| Crystal | Space group | Case | Functional | Remark | Result | measured |
|---|---|---|---|---|---|---|
| KAlMo2O8 | P-3m1 | -2.4% biaxial strain in the (0001) plane | DFT (PBE) | - | volume 16.2 Å³ per atom | - |
| Se6 Sn1 Zr2 | - | nanosheet | DFT (PBE) | - | ionization energy 5.94 eV | - |
| Al2 O2 Se1 | I4/mmm, #139 | - | MACE-MPA-0 (machine-learned potential) | - | volume 12.5 Å³ per atom | - |
| Al7 Ni1 | C2/m, #12 | (001)-plane biaxial strain: -2.25% | EAM (force field) | - | energy relative to the unstrained cell 7.110 meV/atom; mean in-plane stress, positive in tension -3.546 GPa | - |
| InGaAl2O6 | Cm | +3% biaxial strain in the (100) plane | HSE06@PBE | - | calculated band gap 3.93 eV | - |
| Cd3 Mg4 S4 Se3 | R3m, #160 | - | DFT (LDA) | - | hole mass (harmonic mean over directions) 0.435 m_e | - |
| rutile-type ZrO2 | P42/mnm | - | WC | - | calculated band gap 3.57 eV | ZrO2 (phase not stated): band gap = 5.8 eV (gate oxide) |
| LuSi2NbO8 | I-4m2 | +3.6% biaxial strain in the (100) plane | DFT (r2SCAN) | - | calculated band gap 2.99 eV | - |
| IrCoSi2 | P21 | +1% biaxial strain in the (001) plane | DFT (PBEsol) | - | energy relative to the unstrained cell 2.281 meV/atom; mean in-plane stress, positive in tension 3.113 GPa | - |
| double perovskite strontium copper tellurate | - | - | DFT (PBEsol) | - | magnetic moment 0.10 μB per atom | - |
| Cd1 N1 Sb1 Si1 | P3m1, #156 | -0.75% strain applied along the [1-100] axis | MACE-MPA-0 (machine-learned potential) | - | energy relative to the unstrained cell 0.280 meV/atom; uniaxial stress, positive in tension -0.557 GPa | - |
| As2 Ga3 P1 | Pmm2, #25 | - | r²SCAN+D3(BJ) | doubtful: it includes the strain energy of another functional's geometry | energy relative to the Pmn21 order 0.487 meV/atom | - |